DFT results

HSE06 hybrid DFT run on 3C-GaP, Cd replacing Ga paired with Zn replacing Ga, charge -1, spin 1/2, about Cs symmetry, nucleus: Cd with 4 P at 2.48 to 2.55 Å, part of the defect, 2.55 Å from the atom with the most spin (remark: the isotropic part lacks core polarization) finished: ¹¹¹Cd isotropic hyperfine coupling constant = 148 MHz, b(¹¹¹Cd) [A∥ = a + 2b] = -34.5 MHz